First-principles data

In-Ga-Zn oxide (amorphous, 2:1:1 metal atomic ratio), O atom (bonded to 2 In and 1 Ga; 2.68 Å from the defect) at interstitial H (charge -1; as a hydroxyl; nearest metals Ga at 2.5 Å, Ga at 2.6 Å, In at 2.8 Å, Ga at 3.1 Å and Ga at 3.1 Å) / r²SCAN (remark: not checked against measurements; a learned potential made the glass; it may ionize in a larger cell; metals trap two of the electrons, and in HSE06 such forms are almost never as stable as charge +1; includes a lasting rearrangement of the glass; without the cell's charged background, about 0.2 eV higher per unit of positive charge; with the core hole its sign may differ) / initial-state O 1s binding-energy shift (relative to its element's mean in the defect-free film): 0.06 eV / initial-state O 1s binding-energy shift (relative to the same atom without the defect): -0.31 eV
epitaxial Al strained to the in-plane lattice of Zr(0001) / RPBE (remark: the same calculation in r2SCAN+rVV10 missed its lab check on wetting; the slab's magnetism may be an artefact) / energy per atom to add monolayer 1 from the unstrained bulk metal (negative if it wets): -0.40 eV / energy per atom to add monolayer 2 from the unstrained bulk metal: 0.08 eV / energy per atom to add monolayer 3 from the unstrained bulk metal: 0.04 eV / change in surface energy from the first monolayer, against the bulk metal: -0.69 J/m² / binding energy per atom of the first monolayer against free atoms (positive if bound): 3.55 eV / energy per atom to bury the first monolayer under the substrate's top layer: 0.06 eV
the gas-phase dissociation HfCl3(NHtBu)⁻ → HfCl3⁻ + NHtBu / ωB97M-V//ωB97X-D3(BJ) (remark: not checked against measurements) / dissociation energy at 0 K: 3.84 eV
clean W(110), reaction AlCl3 → AlCl2* + Cl* at a full inhibitor layer of (dimethylamino)trimethylsilane (bound by SiMe3(NMe2) → SiC5H14N* + ½ H2; 2.0 per nm²), less one molecule per cell,, 1.48 nm² cell, gas at 10 Pa / transition-state theory on optB88-vdW//r2SCAN+rVV10 (remark: not checked against measurements; with estimated vibrations) / Arrhenius activation energy of the reaction from the adsorbed state (250 °C): 0.16 eV / log10 of the rate constant of the reaction from the adsorbed state in s⁻¹ (250 °C): 11.6 / log10 of the reverse rate constant in s⁻¹ (250 °C): 12.2 / log10 of the forward rate per site in s⁻¹, ignoring the reverse reaction (250 °C): 4.3
amorphous InGaZnO₄ with a low mass density of 4.75 g cm⁻³, In atom (bonded to 5 O at 2.08 to 2.41 Å), defect-free, quenched sample 8 / LAK on r2SCAN geometries (remark: such values missed their lab check, which had only other elements; a learned potential made the glass) / quadrupole coupling C_Q of ¹¹⁵In: -157 MHz
F segregated to the coincidence interface between W(001) and TiN(001), one solute atom per 0.80 nm², matched at 8:9 surface cells, rotated by 45°, TiN strained by -0.2% and -0.2% / r²SCAN (remark: this method missed its lab check; an idealized interface, with no sites tried inside the TiN) / Rice-Wang change in the work of separation per solute atom (negative if embrittling) (solute on the TiN fracture surface): -1.62 eV / change in the work of separation per area (solute on the TiN fracture surface): -0.32 J/m²
ZrO₂ in the polar orthorhombic Pca2_1 structure with La replacing 12.5% and Ce replacing 6.25% of the cations, charge-balanced by vacancies on 3.12% of the O sites, stress-free, one quasi-random Zr26La4Ce2O62 cell / r2SCAN+rVV10 (remark: the polar phase is strongly distorted) / effective coordination number of O: 3.3 / mean bond length of O: 2.170 Å
CH₃F on Al/Ni-terminated NiAl(110) / rev-vdW-DF2 (remark: this method missed its lab check on binding energies) / harmonic free energy of adsorption at 10 Pa (200 °C): 0.77 eV / harmonic free energy of adsorption at 10 Pa (300 °C): 0.97 eV / harmonic free energy of adsorption at 10 Pa (400 °C): 1.16 eV
InN, Ti atom occupying an In lattice site, with the pure elements as reservoirs / rev-vdW-DF2 with HSE06 band edges (remark: an unsure finite-size correction; not checked against measurements) / formation energy with Fermi level in mid gap: -4.55 eV / most stable charge with Fermi level in mid gap: 1 e
gaseous Al2(C2H6NO)2(Et)4 in the saturated vapor over solid Al2(C2H6NO)2(Et)4 (C2H6NO has SMILES NCC[O-]), molecular crystal, space group P21/c, 2 formula units per primitive cell / r2SCAN+rVV10//rev-vdW-DF2 (remark: the same calculation in rev-vdW-DF2 missed its lab check on differences between like compounds; melting and decomposition are ignored) / mole fraction (at the temperature where the vapor pressure is 1 Torr): 0.95
HfZrO₄ [Pc], F atom occupying an O lattice site, polar orthorhombic phase, Hf and Zr in alternate (001) planes, charge 0, spin 1/2, on the O site with 1 Hf and 2 Zr at a mean 2.11 Å, about C1 symmetry, nucleus: Zr with 6 O at 2.11 to 2.39 Å and 1 F at 2.20 Å, with the most spin / r2SCAN on HSE06 geometries (remark: not checked against measurements) / quadrupole coupling eQVzz/h of ⁹¹Zr: 23.6 MHz
gaseous (1,3-cyclohexadiene)(methylcyclopentadienyl)iridium (Ir(MeCp)(chd)), C atom (bonded to 3 C and Ir), isolated molecule / r2SCAN+rVV10 / shortest bond length C-C: 1.43 Å / longest bond length C-C: 1.49 Å / bond length C-Ir: 2.21 Å